Computed values

| formula | symmetry | theory | calculated excess of the optical onset over the energy gap [eV] | threshold energy for direct absorption of 10 per micrometer [eV] | direct absorption coefficient at 589 nm [per μm] | ideal solar cell efficiency η (thickness L = 0.5 μm, direct absorption) [%] |
|---|---|---|---|---|---|---|
| C24H18Cl4N2O8 | P-1, triclinic | r2SCAN+rVV10 shifted to the HSE06 gap | 0.03 | 3.24 | 0.00 | 9.3 |
| SnCdTl2S4 | I-42m, tetragonal | r2SCAN+rVV10 shifted to the HSE06 gap | 1.32 | 3.00 | 0.086 | 5.8 |
| Cs2RuBr2F4 | Fmmm | r2SCAN+rVV10 shifted to the HSE06 gap | 1.28 | 3.42 | 0.00 | 1.5 |
| Pu2OBr3 | C2/m, monoclinic | r2SCAN+rVV10 shifted to the HSE06 gap | 0.02 | 1.01 | 3.9 | 30.0 |
| Al2SrAs2 | P2/m, monoclinic | r2SCAN shifted to the HSE06 gap | 0.92 | 2.52 | 2.2 | 13.7 |
| ordered AgTe0.5SeS0.5 | Cc, monoclinic | r2SCAN+rVV10 shifted to the HSE06 gap | 0.34 | 1.81 | 33 | 24.1 |
| PdK2C2 | P-3m1, trigonal | r2SCAN shifted to the HSE06 gap | 0.03 | 2.41 | 0.00 | 16.2 |
| Fr2NaMnH6 | P-3m1 | r2SCAN shifted to the HSE06 gap | 0.10 | 5.56 | 0.00 | 8.5 |
| AgRhS2 | P21/m | r2SCAN shifted to the HSE06 gap | 0.31 | 2.13 | 9.3 | 19.0 |
| PaCuBaS4 | P21/m, monoclinic | r2SCAN shifted to the HSE06 gap | 0.09 | 1.74 | 20 | 28.7 |
| ZrPbTl2Se4 | C2/c, monoclinic | r2SCAN+rVV10 shifted to the HSE06 gap | 0.82 | 2.41 | 2.9 | 12.6 |
| CrP2O7 | P21, monoclinic | r2SCAN+U shifted to the HSE06 gap | 0.00 | 2.17 | 2.5 | 20.8 |